Computed values

epsilon-CoSi, V_Si⁰, supercell of 32 atoms, under silicon-rich conditions by r2SCAN+rVV10 → ΔEf 2.32 eV
PtSi, (010) film, about 7 Å thick, with Ti for the outermost Pt by PBE → average nearest-neighbor distance ⟨dNN⟩ 2.460 Å, thickness excluding van der Waals radii 5.342 Å, distance from a substituent to the closest unsubstituted atom of the slab 2.527 Å
1T-TiSe2, Cu_i⁰, 27-atom simulation cell, with respect to the elemental phases by PBE+D3(BJ) → ΔEf 0.07 eV
MgO [No. 225], P_O, site fraction 1/16 by SevenNet-l3i5 (machine-learned potential) → substitution energy E_sub 7.32 eV
In5PAs4 [R3m], (11-20) surface, 4.3 Å film by PBE → calculated minimum direct energy gap 1.587 eV
Tl2SnCl6 [No. 225] by HSE06@PBE → calculated minimum direct energy gap 3.732 eV
CrMn2O6, Fe substituting for Cr in a sheet, 1 in 4 by PBEsol (remark: doubtful: it includes the strain energy of another functional's geometry) → substitution energy E_sub 1.95 eV
InAl3As3Sb [No. 8] by MACE-MPA-0 (machine-learned potential) → transverse sound velocity vt of the polycrystalline aggregate 2.536 km s⁻¹, Debye characteristic temperature from elastic data 284.1 K
TiCoSb [No. 160], Fe_Co, with 25% iron and -2% equibiaxial strain parallel to (111) in the ordered crystal's frame by vdW-DF (remark: doubtful: the moment doesn't fit the electron count, so bands are partly filled on this k-mesh) → total spin magnetic moment of the cell 0.625 μ_B, maximum local spin moment 0.607 μ_B
orthorhombic RhGe, (001) surface plane, d_slab = 6.5 Å by PW91 (remark: doubtful) → DOS near EF (about ±0.2 eV) 0.303 states/eV per atom
HfZrN2I2 [No. 160], V_Zr⁰, 24-atom supercell by PBE+D3(BJ) (remark: doubtful: the moment doesn't fit the electron count, so bands are partly filled on this k-mesh) → total spin magnetic moment of the cell 1.259 μ_B, maximum local spin moment 0.389 μ_B
bcc Nb by PBE → a-axis lattice constant 3.305 Å, theoretical density 8.547 g/cm3, average nearest-neighbor distance ⟨dNN⟩ 2.862 Å, minimum atomic pair distance r_min 2.862 Å; vs experiment: a = 3.307 Å (bcc, 298 K), density = 8.59 g/cm³